Computed values

Q: What does HSE06 give for an Ag$_2$SbTe$_2$Se(110) slab (Cmc2$_1$) (t$_{film}$ = 12.4 Å)?
A: The WF is 5.34 eV.

Q: What does HSE06 give for a (10-10) film of MnNi5 (about 7 Å thick ({11-20} on the underlying hexagonal axes), with Pt for the outermost Ni) (remark: doubtful)?
A: The WF is 4.91 eV.

Task: estimate the r2SCAN+SOC result for a Nb$_2$CuC MAX phase(11-20) slab (t$_{film}$ = 7.8 Å).
Answer: WF 3.22 eV

Task: estimate the PBEsol result for the (100) surface of DyCu2Si2 (I4/mmm) (5.9 Å film).
Answer: WF 4.17 eV

Task: estimate the PBEsol result for a CaScSe$_2$(10-10) slab (R-3m) (t$_{film}$ = 4.5 Å).
Answer: WF 3.06 eV

Q: What does PBEsol give for a Ta$_2$Co(100) slab (I4/mcm) (t$_{film}$ = 12.1 Å)?
A: The WF is 3.78 eV.

Task: estimate the PBEsol result for an ordered Ta$_{0.5}$Nb$_{0.5}$Se$_4$(100) slab (P422) (t$_{film}$ = 11.8 Å).
Answer: WF 5.28 eV

Task: estimate the HSE06 result for a Rh$_4$Cu(110) slab (I4/m) (t$_{film}$ = 12.6 Å).
Answer: WF 4.70 eV

Q: What does r2SCAN give for a ZrFeRhGa(110) slab (F-43m) (t$_{film}$ = 6.5 Å)?
A: The WF is 4.32 eV.

Task: estimate the r2SCAN result for a W$_3$GaAl$_3$Ge$_2$(001) slab (C2) (t$_{film}$ = 6.7 Å).
Answer: WF 4.31 eV

Q: What does HISS give for a CuAu-type NbIr(101) slab (t$_{film}$ = 4.6 Å) (remark: doubtful: the cells may differ in a second way, such as a distortion that only some of them made, so their differences needn't come from the stated change)?
A: The WF is 4.48 eV.

Task: estimate the HISS result for a CsCl-type CaPd(110) slab (Pm-3m) (t$_{film}$ = 12.3 Å).
Answer: WF 3.06 eV

Task: estimate the HSE06 result for a Ti$_6$PtTe$_2$(10-10) slab (P-62m) (t$_{film}$ = 6.2 Å).
Answer: WF 3.70 eV

Q: What does SG4 give for a MgAu$_4$Zn$_2$Al(10-10) slab (R-3m) (t$_{film}$ = 6.5 Å)?
A: The WF is 4.23 eV.

Task: estimate the optB88-vdW result for a Sc$_2$HfZn$_6$(10-10) slab (P6/mmm) (t$_{film}$ = 12.9 Å).
Answer: WF 4.32 eV

Q: What does r2SCAN give for a (110)-cut slab of TiPt$_2$Al (approximately 8 Å thick, with In on the outermost Al sites) (remark: doubtful)?
A: The WF is 4.39 eV.